Formula & Space group & Theory & Remark & Incompressibility [GPa] \\
\hline
B3In2N5 & I-4m2, tetragonal & MACE-MPA-0 (machine-learned potential) & doubtful: the cell is unstable against strain in DFT & 245 \\
SnSb3 & R-3m & GGA-PBEsol & - & 40 \\